Calculated properties

We ran r2SCAN meta-GGA on trigonal Sb5AlN3As3 (P3m1, #156) and found that its electronic density of states near the Fermi level (within about 0.4 eV) is 0.346 states/eV per atom.
We ran OFR2 on HfTiTe4 (P-1) and found that its electronic density of states near the Fermi level (within about 0.4 eV) is 0.414 states/eV per atom.
When CrNi2Al3 (P4/mmm) (+2% biaxial strain in the (001) plane) is calculated with r2SCAN meta-GGA (remark: not the ground state), the electronic density of states near the Fermi level (within about 0.4 eV) is 0.443 states/eV per atom, the max. atomic spin moment ms is 2.660 Bohr magnetons, the E(ε) − E(0) is 4.229 meV atom⁻¹ and the average in-plane normal stress (+ tensile, − compressive) is 2.626 GPa.
When tetragonal Ta5Al3 (I4/mcm, #140) (cell parameters taken from Ta5Ga3) is calculated with SG4 (remark: doubtful: the average over energy may be far from the value at the Fermi level itself, and can even change the other way), the electronic density of states near the Fermi level (within about 0.4 eV) is 0.667 states/eV per atom.